Sr7CaAs4 (space group R3m) by DFT-PBEsol => compression modulus 16 GPa
Hf₃ZrCN₃ (space group Pm3̄m, cubic) by SevenNet-l3i5 (machine-learned potential) => compression modulus 261 GPa
ZrSe (space group P4/nmm, tetragonal) by DFT-PBEsol => compression modulus 96 GPa
Mo₃RuN₄ (space group P3̄m1, trigonal) by PET-MAD-S 1.6 (machine-learned potential) (remark: doubtful: the cell is unstable against strain in DFT) => compression modulus 268 GPa
Ag₄Al (space group Cmmm, orthorhombic) by PET-OMat-S (machine-learned potential) => compression modulus 76 GPa
Ba3Lu2O6 (space group I4/mmm) by DFT-PBEsol => compression modulus 97 GPa
TaAl₂W₆Ti₃ (space group Imm2, orthorhombic) by MACE-MPA-0 (machine-learned potential) => compression modulus 198 GPa
CsKLuInCl6 (space group R3) by DFT-PBEsol => compression modulus 17 GPa
Ca2MgO3 (space group P-3m1) by DFT-PBEsol => compression modulus 126 GPa
SrPtBi₂ (space group Cmmm, orthorhombic) by PET-OMAD-S (machine-learned potential) => compression modulus 47 GPa
Mo₂SnC (space group P6̄m2, hexagonal) by DFT-PBEsol => compression modulus 209 GPa
Ni₃PdIn₈ (space group Pm3̄m, cubic) by DFT-PBEsol => compression modulus 93 GPa
ScInN₂ (space group R3̄m, rhombohedral) by DFT-PBEsol => compression modulus 196 GPa
Ca₂Zr₃O₈ (space group C2/m, monoclinic) by rigid-ion Morse (force field) => compression modulus 116 GPa
Ir₆Cu₃MgZn₂ (space group Cmm2, orthorhombic) by PET-OMAD-S (machine-learned potential) => compression modulus 183 GPa
Sr4Pd4SbAs3 (space group Imm2) by PET-OMAD-S (machine-learned potential) => compression modulus 65 GPa